We ran r2SCAN+rVV10 on a slab model of the tetragonal HfO$_2$ (101) surface (P42/nmc, free-standing, 6 cation layers) (indexed on a 3.6 × 3.6 × 5.2 Å cell, bare, doped with 1 Ti for Hf per 45 Å² cell, dopants in the second cation layer) (remark: this method missed its lab check; the doped film is only metastable) and found that its Ti segregation energy relative to the film centre (negative if favourable) is -0.063 eV per Ti.